When Ba2MnGaO5 in Ima2 is calculated with PBE+U, the atomic volume is 15.4 A^3/atom.

When In$_{2}$Cu in P$\bar{3}$m1 is calculated with DFT (r2SCAN), the atomic volume is 20.5 A^3/atom.

When pyrite-type ruthenium disulfide in Pa$\bar{3}$ is calculated with DFT (r2SCAN), the theoretical band gap is 0.68 eV. In experiments on RuS2 (Pa-3), the band gap is 1.4 eV (laurite, approximate value).

We ran DFT (PBEsol) on an isolated sheet of lead selenide (in-plane uniaxial ε = +1%, ⊥ shortest lattice translation, other dimensions kept constant) and found that its softest optical mode frequency at q = 0 (negative if unstable) is 34.89 1/cm.

We ran SCAN on NiCo$_{2}$Ge$_{6}$ in P$\bar{3}$m1 and found that its N(E) within ~0.2 eV of E$_{F}$ is 0.266 states/eV per atom.

When tungsten disilicide in P6/mmm is calculated with DFT (PBE) (remark: doubtful: it includes the strain energy of another functional's geometry), the ΔE relative to P6222 is 600.9 meV atom⁻¹.

We ran PBE+D3(BJ) on Sn$_{5}$CdO$_{6}$ in Pmm2 and found that its maximum distance from O to its first-shell neighbors is 2.774 Å.

We ran HSE06@PBE on lanthanum yttrium oxide in P$\bar{3}$m1 (+1.6% equibiaxial strain in (0001), other strain components zero) and found that its theoretical band gap is 5.66 eV.